r²SCAN run on TaNb2Mn3 (P4/mmm), (0 0 1)-oriented surface, Nb termination above Mn and Ta finished: work function = 4.34 eV